elemental silicon (Si), (Si_i–Ge_Si) defect complex, charge 0, Cs symmetry, atom: the defect's Si, with 4 Si and 1 Ge as neighbours; r2SCAN; maximum eigenvalue of the atom's 3×3 on-site Hessian block (all other atoms frozen): 14.4 eV/Å²; middle eigenvalue of the on-site force-constant matrix with all other atoms held fixed: 7.70 eV/Å²; lowest eigenvalue of the single-atom Hessian (all other atoms frozen): 4.68 eV/Å²
C (Fd-3m), B on C's site next to Ge on C's site, charge +1, C3v symmetry, atom: the defect's B, with 3 C and 1 Ge as neighbours; r2SCAN; maximum eigenvalue of the atom's 3×3 on-site Hessian block (all other atoms frozen): 43.2 eV/Å²; middle eigenvalue of the on-site force-constant matrix with all other atoms held fixed: 42.6 eV/Å²; lowest eigenvalue of the single-atom Hessian (all other atoms frozen): 27.8 eV/Å²
cubic Y2O3 (Ia-3), Si on Y's site, charge -1, C1 symmetry, atom: the defect's Si, with 3 O and 3 Y as neighbours; r2SCAN; maximum eigenvalue of the atom's 3×3 on-site Hessian block (all other atoms frozen): 30.7 eV/Å²; middle eigenvalue of the on-site force-constant matrix with all other atoms held fixed: 28.2 eV/Å²; lowest eigenvalue of the single-atom Hessian (all other atoms frozen): 21.6 eV/Å²
alpha-quartz silicon(IV) oxide (P3221, no. 154), (Va_O–B_Si) defect complex, charge +1, C1 symmetry, atom: the defect's B, with 3 O as neighbours; r2SCAN; maximum eigenvalue of the atom's 3×3 on-site Hessian block (all other atoms frozen): 52.5 eV/Å²; middle eigenvalue of the on-site force-constant matrix with all other atoms held fixed: 49.7 eV/Å²; lowest eigenvalue of the single-atom Hessian (all other atoms frozen): 15.5 eV/Å²
germanium (Ge), B_Ge, at the measured lattice, charge -1, Td symmetry, atom: the defect's B, with 4 Ge as neighbours; r2SCAN; maximum eigenvalue of the atom's 3×3 on-site Hessian block (all other atoms frozen): 10.8 eV/Å²; middle eigenvalue of the on-site force-constant matrix with all other atoms held fixed: 10.8 eV/Å²; lowest eigenvalue of the single-atom Hessian (all other atoms frozen): 10.8 eV/Å²
4H-carborundum, (O_i–As_Si) defect complex, 4H polytype, charge +1, C1 symmetry, atom: the defect's O, with 1 C and 2 Si as neighbours; r2SCAN; maximum eigenvalue of the atom's 3×3 on-site Hessian block (all other atoms frozen): 68.2 eV/Å²; middle eigenvalue of the on-site force-constant matrix with all other atoms held fixed: 14.0 eV/Å²; lowest eigenvalue of the single-atom Hessian (all other atoms frozen): 3.74 eV/Å²
monoclinic hafnium(IV) oxide (P21/c, no. 14), (N_O–Mg_Hf) defect complex, charge +2, at a 3-fold site of O, C1 symmetry, atom: the defect's N, with 2 O, 1 Mg and 1 Hf as neighbours; r2SCAN; maximum eigenvalue of the atom's 3×3 on-site Hessian block (all other atoms frozen): 42.7 eV/Å²; middle eigenvalue of the on-site force-constant matrix with all other atoms held fixed: 25.1 eV/Å²; lowest eigenvalue of the single-atom Hessian (all other atoms frozen): 6.91 eV/Å²
alpha-aluminum(III) oxide, O_i, charge +1, C1 symmetry, atom: the defect's O, with 1 O and 1 Al as neighbours; r2SCAN; maximum eigenvalue of the atom's 3×3 on-site Hessian block (all other atoms frozen): 39.8 eV/Å²; middle eigenvalue of the on-site force-constant matrix with all other atoms held fixed: 21.2 eV/Å²; lowest eigenvalue of the single-atom Hessian (all other atoms frozen): 8.84 eV/Å²
beta-trisilicon tetranitride, (P_Si–O_N) defect complex, charge -2, C1 symmetry, atom: the defect's O, with 2 Si as neighbours; r2SCAN; maximum eigenvalue of the atom's 3×3 on-site Hessian block (all other atoms frozen): 47.9 eV/Å²; middle eigenvalue of the on-site force-constant matrix with all other atoms held fixed: 16.2 eV/Å²; lowest eigenvalue of the single-atom Hessian (all other atoms frozen): 7.30 eV/Å²
monoclinic zirconium(IV) oxide (P21/c, no. 14), (H_i–H_i) defect complex, charge 0, C1 symmetry, atom: the other of the defect's two H, with 1 H and 2 Zr as neighbours; r2SCAN; maximum eigenvalue of the atom's 3×3 on-site Hessian block (all other atoms frozen): 34.5 eV/Å²; middle eigenvalue of the on-site force-constant matrix with all other atoms held fixed: 5.34 eV/Å²; lowest eigenvalue of the single-atom Hessian (all other atoms frozen): 1.41 eV/Å²; ΔZPE (H − D, harmonic approximation): 76 meV
gallium mononitride (GaN), (H_i–Mn_Ga) defect complex, charge 0, C3v symmetry, atom: the defect's H, with 1 N and 1 Mn as neighbours; r2SCAN; maximum eigenvalue of the atom's 3×3 on-site Hessian block (all other atoms frozen): 40.4 eV/Å²; middle eigenvalue of the on-site force-constant matrix with all other atoms held fixed: 1.68 eV/Å²; lowest eigenvalue of the single-atom Hessian (all other atoms frozen): 1.68 eV/Å²; ΔZPE (H − D, harmonic approximation): 82 meV
bixbyite diindium trioxide, P_O, charge +1, C1 symmetry, atom: the defect's P, with 1 O and 3 In as neighbours; r2SCAN; maximum eigenvalue of the atom's 3×3 on-site Hessian block (all other atoms frozen): 25.2 eV/Å²; middle eigenvalue of the on-site force-constant matrix with all other atoms held fixed: 20.3 eV/Å²; lowest eigenvalue of the single-atom Hessian (all other atoms frozen): 10.1 eV/Å²
β-gallium sesquioxide (C2/m, no. 12), O_i, charge +1, at a 3-fold site of O, C1 symmetry, atom: the defect's O, with 1 O and 1 Ga as neighbours; r2SCAN; maximum eigenvalue of the atom's 3×3 on-site Hessian block (all other atoms frozen): 41.6 eV/Å²; middle eigenvalue of the on-site force-constant matrix with all other atoms held fixed: 8.64 eV/Å²; lowest eigenvalue of the single-atom Hessian (all other atoms frozen): 4.24 eV/Å²